Computed values

1. La$_{2}$GaAl$_{2}$Sn (No. 187): LAK (remark: doubtful: it includes the strain energy of another functional's geometry) formation energy per atom -0.64 eV per atom
2. Cs$_{2}$Ag$_{2}$HfS$_{4}$ (No. 21): PBEsol electron effective mass 0.34 m₀